DFT results

breaking of the P–O linkage by HF in water for phosphosilicate glass modeled as the PO(OH)2-OPO(OH)2 cluster, microsolvated by 3 extra waters, 1 mol/L etchant, associative route / ωB97M-V/C-PCM//B3LYP-D4 (remark: this method missed its lab check; in ωB97M-V/SMD it lies below a neighboring minimum, so is no barrier from that side) / relative free energy of the second transition structure (H transfer) at 25 °C, with the sum of the isolated reactants set to zero 45.0 kJ/mol
In–Hf pair (neutral atoms, isolated), lowest electronic state found, positive when Hf carries the partial positive charge / scalar-relativistic r2SCAN / dipole moment with the atoms 0.4 Å apart 1.26 D / dipole moment with the atoms 0.45 Å apart 0.71 D / dipole moment with the atoms 0.5 Å apart 2.30 D / dipole moment with the atoms 0.6 Å apart 4.83 D / dipole moment with the atoms 0.7 Å apart 4.64 D / dipole moment with the atoms 0.8 Å apart 3.85 D